Calculated properties

the reaction MoH2(EtCp)2(g) + 14 HCOOH(g) → Mo(s) + 28 CO(g) + 24 H2(g); RPBE//rev-vdW-DF2 (remark: this method missed its lab check, putting depositions too far uphill); electronic energy of reaction 30.08 eV; free energy change of the reaction at 200 °C, 1 bar of each gas -0.52 eV; free energy change of the reaction at 300 °C, 1 bar of each gas -5.63 eV; free energy change of the reaction at 400 °C, 1 bar of each gas -10.78 eV
reaction RhCp(CO)2(g) + 5 O2(g) → Rh(s) + 5 CO2(g) + 2 CO(g) + 5/2 H2(g); optB88-vdW//rev-vdW-DF2 (remark: this method missed its lab check, putting depositions too far uphill); electronic energy of reaction -19.20 eV; free energy change of the reaction at 200 °C, 1 bar of each gas -21.52 eV; free energy change of the reaction at 300 °C, 1 bar of each gas -21.92 eV; free energy change of the reaction at 400 °C, 1 bar of each gas -22.33 eV
reaction Ru(C6H6)(chd)(g) → Ru(s) + chd(g) + C6H6(g), chd: 1,3-cyclohexadiene; optB88-vdW//rev-vdW-DF2 (remark: this method missed its lab check, putting depositions too far uphill); electronic energy of reaction -0.95 eV; free energy change of the reaction at 200 °C, 1 bar of each gas -1.75 eV; free energy change of the reaction at 300 °C, 1 bar of each gas -1.90 eV; free energy change of the reaction at 400 °C, 1 bar of each gas -2.06 eV
the reaction Ir(EtCp)(cod)(g) + 15 (CH3)2NNH2(g) → Ir(s) + 15 CH3NCH2(g) + 15 HCN(g) + 51/2 H2(g), cod: 1,5-cyclooctadiene; RPBE//rev-vdW-DF2 (remark: this method missed its lab check, putting depositions too far uphill); electronic energy of reaction 21.42 eV; free energy change of the reaction at 200 °C, 1 bar of each gas -13.71 eV; free energy change of the reaction at 300 °C, 1 bar of each gas -19.48 eV; free energy change of the reaction at 400 °C, 1 bar of each gas -25.33 eV